Simulation summary

Formula; Symmetry; System; Functional; Remark; Result
Ba2AgAuSb2; P-6m2; Ge substituting for Sb (next to 3 Ag), 1 in 8; PBEsol; -; substitutional energy 1.16 eV
AuGa; Pnma; (110) surface, 9.3 Å film; r2SCAN; -; WF 4.40 eV
(100)-oriented Ba5Mg surface; C2/m; thickness t = 20.5 Å; HSE06; doubtful: it includes the strain energy of another functional's geometry; γ_surf 0.29 J/m2
B1 plutonium monoselenide; -; W substituting for Pu, 1 out of 16; HSE06; -; "total magnetic moment per cell 86.93 μB; maximum local spin moment 5.188 μB"
(001)-oriented VMo4 surface; C2/m; thickness t = 10.7 Å; WC; doubtful: it includes the strain energy of another functional's geometry; γ_surf 3.41 J/m2
Ni6CuAl5; Immm; -; MACE-MPA-0 (machine-learned potential); -; heat of formation -0.58 eV per atom
RuNi3Si8; Fmmm; As substituting for Si, 1 out of 16; HSE06; -; DOS within ~0.4 eV of EF 0.169 states/eV per atom
Y5SbBi4; Immm; neutral vacant Bi site (site 2 of 2), 30-atom cell, μi = μi(pure element); PBEsol; -; defect formation energy 2.87 eV